First-principles data

Within Vashishta (force field), 10H-SiC [P3m1] (+2% uniaxial strain along [0001], other dimensions held) is found to have a strain energy per atom of 5.360 meV per atom and a longitudinal stress in uniaxial tension (+) or compression (−) of 8.021 GPa.